{"formula": "Ge1 Pt3 Se4 Te4", "sg": "Cm, monoclinic", "xc": "LDA", "density of states N(E) averaged over approximately EF ± 0.4 eV [states/eV per atom]": 0.363}
{"formula": "Co2Ge2Si", "sg": "P-3m1", "xc": "MACE-MPA-0 (machine-learned potential)", "cell volume per atom [Å³/atom]": 13.1}
{"formula": "Cs1 F6 Li1 Zr1", "sg": "P312, trigonal", "xc": "r2SCAN", "softest optical mode frequency at q = 0 (negative if unstable) [1/cm]": 47.95, "average high-frequency dielectric constant": 1.991, "isotropically averaged refractive index n(λ → ∞)": 1.411, "extraordinary minus ordinary refractive index": -0.002}
{"formula": "MgBeSe2", "sg": "Cm", "xc": "PBEsol", "Debye temperature (elastic) [K]": 318.3}
{"formula": "Ba1 O9 Sr2 Zr3", "sg": "P4/mmm, tetragonal", "xc": "PBEsol", "softest optical mode frequency at q = 0 (negative if unstable) [1/cm]": -70.91, "average high-frequency dielectric constant": 4.737, "isotropically averaged refractive index n(λ → ∞)": 2.176, "extraordinary minus ordinary refractive index": -0.001}
{"formula": "Ca2 Ra3 Se3 Sr1 Te3", "sg": "Cm, monoclinic", "xc": "r2SCAN", "cell volume per atom [Å³/atom]": 37.0}
{"formula": "ordered In0.5Ga0.25Al0.25Sb", "sg": "Amm2, orthorhombic", "xc": "LDA", "remark": "doubtful: it includes the strain energy of another functional's geometry", "formation energy from the elements [eV per atom]": -0.10}
{"formula": "Ir1 Sr1 Ta1", "sg": "P4/nmm, tetragonal", "xc": "SCAN", "cell volume per atom [Å³/atom]": 24.9}